Task: estimate the LDA result for Mo4S2AsTe5 (#8) (middle impurity pair) (remark: doubtful: it includes the strain energy of another functional's geometry).
Answer: binding energy Eb of the defect pair (negative for attraction) 0.359 eV

Q: What does SCAN give for Sr3In6PbAs5 (P31m) (close pair) (remark: doubtful: it includes the strain energy of another functional's geometry)?
A: The binding energy Eb of the defect pair (negative for attraction) is -0.061 eV.

Task: estimate the PET-OMat-S+D3(BJ) (machine-learned potential) result for Nb8As5P2Se (#1) (closely spaced impurity pair).
Answer: binding energy Eb of the defect pair (negative for attraction) 0.090 eV

Q: What does LDA give for AgCu7PbN3 (Cm) (middle pair) (remark: doubtful: it includes the strain energy of another functional's geometry)?
A: The binding energy Eb of the defect pair (negative for attraction) is -0.837 eV.

Task: estimate the LDA result for AlSi5Ge6 (#8) (distant dopant pair).
Answer: binding energy Eb of the defect pair (negative for attraction) 0.223 eV

Q: What does LDA give for Sn2Pt2S2SbSe5 (#8) (closely spaced impurity pair) (remark: doubtful: it includes the strain energy of another functional's geometry)?
A: The binding energy Eb of the defect pair (negative for attraction) is 0.025 eV.

Task: estimate the Stillinger-Weber (force field) result for Cd9TeSe8 (#160) (distant dopant pair).
Answer: binding energy Eb of the defect pair (negative for attraction) -0.044 eV

Task: estimate the PBEsol result for In3Al6CN8 (#1) (closely spaced impurity pair) (remark: doubtful: the reference from which the result counts may be unsound).
Answer: binding energy Eb of the defect pair (negative for attraction) -0.935 eV

Task: estimate the PBE+D3(BJ) result for In5SiGa2Te2Se6 (#156) (closely spaced impurity pair) (remark: doubtful: the reference from which the result counts may be unsound).
Answer: binding energy Eb of the defect pair (negative for attraction) -0.587 eV

Q: What does PBE give for CoRu7Ge4Si4 (#1) (distant dopant pair) (remark: doubtful: the reference from which the result counts may be unsound)?
A: The binding energy Eb of the defect pair (negative for attraction) is -0.044 eV.

Task: estimate the PBEsol result for Si8Ge7S (Cm) (middle pair) (remark: doubtful).
Answer: binding energy Eb of the defect pair (negative for attraction) 0.204 eV

Q: What does PBEsol give for Cd3Ag2Hg10Te15 (#5) (middle impurity pair) (remark: doubtful)?
A: The binding energy Eb of the defect pair (negative for attraction) is 0.086 eV.

Task: estimate the PBEsol result for Zn9Te8Cl (#8) (middle impurity pair) (remark: doubtful).
Answer: binding energy Eb of the defect pair (negative for attraction) 0.118 eV

Task: estimate the PBE result for Ge4CoSi11 (#8) (closely spaced impurity pair) (remark: doubtful: it includes the strain energy of another functional's geometry).
Answer: binding energy Eb of the defect pair (negative for attraction) -0.318 eV

Q: What does rVV10 give for GeAs5Te9 (#8) (distant dopant pair)?
A: The binding energy Eb of the defect pair (negative for attraction) is -0.072 eV.

Task: estimate the PBE result for Si9C8As (Cm) (close pair).
Answer: binding energy Eb of the defect pair (negative for attraction) -0.908 eV

Q: What does PBE give for Li8BC7 (#2) (middle impurity pair) (remark: doubtful: it includes the strain energy of another functional's geometry)?
A: The binding energy Eb of the defect pair (negative for attraction) is -3.749 eV.

Q: What does MACE-MPA-0 (machine-learned potential) give for B9GeAl2Sb12 (P3m1) (middle pair)?
A: The binding energy Eb of the defect pair (negative for attraction) is -0.246 eV.

Q: What does CHGNet 0.3.0+D3(BJ) (machine-learned potential) give for Y6O8Cl (#2) (middle impurity pair)?
A: The binding energy Eb of the defect pair (negative for attraction) is 0.726 eV.

Q: What does PW91 give for In2Ga2Al2Sb5As (P3m1) (far pair) (remark: doubtful: it includes the strain energy of another functional's geometry)?
A: The binding energy Eb of the defect pair (negative for attraction) is -0.191 eV.

Q: What does PBEsol give for Mg7Ge7C2N12 (P-1) (close pair)?
A: The binding energy Eb of the defect pair (negative for attraction) is -0.752 eV.

Task: estimate the PBEsol result for Sn3Si15Ge16Sb2 (#8) (middle impurity pair) (remark: doubtful: it includes the strain energy of another functional's geometry).
Answer: binding energy Eb of the defect pair (negative for attraction) -0.014 eV

Q: What does PET-MAD-S 1.6 (machine-learned potential) give for Pt2Pd2Te7S (Cm) (close pair)?
A: The binding energy Eb of the defect pair (negative for attraction) is -0.073 eV.

Q: What does GFN1-xTB (tight binding) give for Si7Sb (#166) (distant dopant pair)?
A: The binding energy Eb of the defect pair (negative for attraction) is 0.298 eV.

Task: estimate the LAK result for B2Si13Sn15 (P1) (far pair) (remark: doubtful: it includes the strain energy of another functional's geometry).
Answer: binding energy Eb of the defect pair (negative for attraction) -0.048 eV

Task: estimate the r²SCAN result for In2Ga9GeAs12 (P3m1) (far pair).
Answer: binding energy Eb of the defect pair (negative for attraction) -0.005 eV

Q: What does PBEsol give for Al5GeH18 (#5) (distant dopant pair)?
A: The binding energy Eb of the defect pair (negative for attraction) is -0.586 eV.

Task: estimate the r²SCAN+rVV10 result for Al7SnSe6S2 (#8) (distant dopant pair) (remark: doubtful: it includes the strain energy of another functional's geometry).
Answer: binding energy Eb of the defect pair (negative for attraction) -0.113 eV

Q: What does PBEsol give for Re18SeN5 (#1) (closely spaced impurity pair) (remark: doubtful)?
A: The binding energy Eb of the defect pair (negative for attraction) is -0.566 eV.

Q: What does r²SCAN give for In2Si25C27 (#160) (distant dopant pair) (remark: doubtful)?
A: The binding energy Eb of the defect pair (negative for attraction) is -0.356 eV.

Task: estimate the PBE+D3(BJ) result for Sb2Se25 (#5) (middle impurity pair) (remark: doubtful: it includes the strain energy of another functional's geometry).
Answer: binding energy Eb of the defect pair (negative for attraction) -0.092 eV

Task: estimate the rVV10 result for Al8GeP7 (#115) (distant dopant pair) (remark: doubtful: it includes the strain energy of another functional's geometry).
Answer: binding energy Eb of the defect pair (negative for attraction) -0.216 eV